First-principles data

| formula | symmetry | system | theory | remark | result | observed |
|---|---|---|---|---|---|---|
| ScTlGeI6 | P312 | - | r2SCAN meta-GGA | - | calculated density 4.760 g cm⁻³; average nearest-neighbour interatomic distance 2.976 Å; length of lattice vector a 7.607 Å; lattice constant c 7.542 Å; mean I-site bond distance (CN = 2) 2.947 Å | - |
| CdSnF6 | Fm-3m | with the lattice vectors of CaSnF6 | DFT (PBEsol) | - | computed minimum direct band gap 3.627 eV | - |
| TaRhPt | P6_3/mmc | with the lattice vectors of TaRhCo | DFT (PBEsol) | - | N(E) within ~0.2 eV of EF 0.482 states/eV per atom | - |
| otavite (CdCO3) | - | under 3 GPa pressure | r2SCAN meta-GGA | - | length of lattice vector a 4.947 Å; lattice constant c 15.94 Å; calculated density 5.086 g cm⁻³; average nearest-neighbour interatomic distance 1.487 Å; shortest bond length from Cd to its first coordination sphere 2.282 Å; maximum first-shell Cd–neighbour separation r_max 2.282 Å | CdCO3 (G0_2 (calcite type), R-3c) at ambient pressure: a = 4.93, c = 16.27 Å; CdCO3 (otavite, R-3c) at ambient pressure: density = 5.03 g/cm³ |
| Sr2Au2ZnSi5 | Amm2 | under uniaxial strain of -0.5% in the [100] direction | DFT (PBEsol) | - | computed band gap 0.0 eV | - |
| Zr6AlGa2C3 | C2/m | - | LAK | doubtful: it includes the strain energy of another functional's geometry | ΔHf -0.8 eV/atom | - |
| Mg3CuAl3Ge2 | P-62m | - | WC | doubtful: it includes the strain energy of another functional's geometry | ΔHf -0.2 eV/atom | - |
| CdHg4Zn3S8 | P3m1 | - | PET-OMat-S (machine-learned potential) | - | lowest optical phonon frequency at Γ (imaginary shown as negative) 17.98 1/cm; lattice thermal conductivity at 300 K, averaged over x, y and z 1.083 W m⁻¹ K⁻¹; κL (⊥ c, 300 K) 1.180 W m⁻¹ K⁻¹; lattice thermal conductivity parallel to c (300 K) 0.890 W m⁻¹ K⁻¹; average lattice thermal conductivity of the isotopically pure crystal at 300 K 1.092 W m⁻¹ K⁻¹ | - |